Calculated properties

* Ba3Si2P4 (space group C2/c): r2SCAN+rVV10 d_NN(Si–P) 2.24 Å, d_NN(Ba–P) 3.18 Å
* Ba2InSbO (space group P21/m): r2SCAN+rVV10 constant-volume specific heat (Cv, 298 K) 0.225 J/(g K)